{"compound": "PbO", "system": "two-dimensional crystal, -2.4% uniaxial strain in its plane, at right angles to a shortest lattice vector", "method": "r2SCAN", "transverse strain in the plane [%]": 0.659}
{"compound": "HfZrS4", "system": "two-dimensional crystal, +0.8% uniaxial strain along a shortest lattice vector", "method": "PBEsol", "transverse strain in the plane [%]": -0.152}
{"compound": "TiNI", "system": "two-dimensional crystal, +1% uniaxial strain along a shortest lattice vector", "method": "PBEsol", "transverse strain in the plane [%]": -0.235}
{"compound": "Mo2SeTe3", "system": "two-dimensional crystal, -0.5% uniaxial strain in its plane, at right angles to a shortest lattice vector", "method": "PBEsol", "transverse strain in the plane [%]": 0.106}
{"compound": "SnS", "system": "two-dimensional crystal, +0.8% uniaxial strain along a shortest lattice vector", "method": "PBEsol", "transverse strain in the plane [%]": -0.585}
{"compound": "MgFeClBr3", "system": "two-dimensional crystal, +1% uniaxial strain in its plane, at right angles to a shortest lattice vector", "method": "PBEsol", "transverse strain in the plane [%]": -0.250}
{"compound": "NbW2S5Se", "system": "sheet, +1.5% uniaxial strain along a shortest lattice vector", "method": "PBE", "transverse strain in the plane [%]": -0.379}
{"compound": "TiSTe", "system": "two-dimensional crystal, +1.5% uniaxial strain in its plane, at right angles to a shortest lattice vector", "method": "PBEsol", "transverse strain in the plane [%]": -0.236}
{"compound": "WMoS4", "system": "sheet, +1% uniaxial strain in its plane, at right angles to a shortest lattice vector", "method": "PBEsol", "transverse strain in the plane [%]": -0.209}
{"compound": "HfZrO3Te", "system": "two-dimensional crystal, +1% uniaxial strain along a shortest lattice vector", "method": "PBEsol", "transverse strain in the plane [%]": -0.145}
{"compound": "Hf2ZrS2Se4", "system": "two-dimensional crystal, +1.5% uniaxial strain in its plane, at right angles to a shortest lattice vector", "method": "r2SCAN", "transverse strain in the plane [%]": -0.294}
{"compound": "CoC2N2S2", "system": "two-dimensional crystal, +1.5% uniaxial strain in its plane, at right angles to a shortest lattice vector", "method": "PBE", "transverse strain in the plane [%]": -0.329}
{"compound": "VReSe2S2", "system": "two-dimensional crystal, -1% uniaxial strain in its plane, at right angles to a shortest lattice vector", "method": "PBE", "transverse strain in the plane [%]": 0.237}
{"compound": "TiZr2S6", "system": "two-dimensional crystal, +1.2% uniaxial strain in its plane, at right angles to a shortest lattice vector", "method": "PBEsol", "transverse strain in the plane [%]": -0.207}
{"compound": "WTiMoS6", "system": "two-dimensional crystal, +0.5% uniaxial strain in its plane, at right angles to a shortest lattice vector", "method": "PBE", "transverse strain in the plane [%]": -0.113}
{"compound": "Mo2SeS3", "system": "two-dimensional crystal, +1.2% uniaxial strain along a shortest lattice vector", "method": "PBEsol", "transverse strain in the plane [%]": -0.276}